Simulation summary

Al$_3$Sc (space group No. 221), Mn_Sc at the (111) SISF, rigid-body shift (1/3)[-1-12] | DFT (r2SCAN) | Q$_{Bader}$(Mn), site nearest the fault plane 0.04 e | nearest-neighbour distance of Mn at the site closest to the fault plane 2.772 Å | Bader charge of Mn far from the fault 0.07 e | d$_{NN}$(Mn) far from the fault 2.831 Å | relaxation volume at a bulk-like site far from the fault plane -6.6 Å³